Formula, Symmetry, System, Theory, Result, experiment
Cu2 Rh1 Zn3, No. 123, -, r2SCAN, e-ph resistivity at 300 K (I ∥ ab) 6.889 μΩ·cm; c-axis electron-phonon resistivity at 300 K 7.008 μΩ·cm; λ 0.259; 300 K electron mean free path 14.88 nm, -
CuCN, P6mm, -, r2SCAN+D3(BJ), minimum optical phonon frequency ω_min at the Γ point (imaginary modes negative) 193.4 1/cm, -
Se2 Sn1, No. 122, -, r2SCAN, minimum optical phonon frequency ω_min at the Γ point (imaginary modes negative) 43.65 1/cm, -
Ge1 Hf2 O8 Ti1, No. 21, using the Hf₂SnGeO₈ cell parameters, PBEsol, calculated E_g^dir 2.799 eV, -
orthorhombic ZnSiN₂, -, under +1.8% shear between [001] and [100], PBEsol, static relative permittivity 9.8, -
Pd1 Pt1 V4, No. 10, -, PBEsol, calculated VBM–CBM gap 0.00 eV, -
Mn1 Te1, No. 216, -, SCAN, maximum spin magnetic moment on a single atom 4.484 μB, "Mn1 Te1 (NiAs type, P63/mmc): ordered moment 5 μB (for Mn)"
Hf1 Li1 N1 O1, No. 59, -, DD-PBE0, calculated E_g^dir 3.188 eV, -